Computed values

Formula & Case & Theory & Remark & Rigid-band electron optical mass along [100] of the dopant-free host at the same carrier concentration [m0] & b-axis optical effective mass of the pure host with the Fermi level rigidly shifted to give the same electron density [m0] & Free-carrier optical mass for light polarised along c (rigid-band host, equal electron concentration) [m0] \\
\hline
MgZnO$_2$ (Pmc21) with In replacing 12.5% of the Mg atoms, i.e. 2.6×10²¹ In atoms per cm³ & neutral dopants arranged periodically in an ordered alloy, fixed undoped r2SCAN cell, without spin-orbit interaction & TASK on r2SCAN geometries & the same calculation in HSE06 missed its lab check & 0.585 & 0.621 & 0.593 \\
MgZnO$_2$ (Pmc21) with In replacing 6.25% of the Mg atoms, i.e. 1.3×10²¹ In atoms per cm³ & neutral dopants arranged periodically in an ordered alloy, fixed undoped r2SCAN cell, without spin-orbit interaction & TASK on r2SCAN geometries & the same calculation in HSE06 missed its lab check & 0.502 & 0.531 & 0.513 \\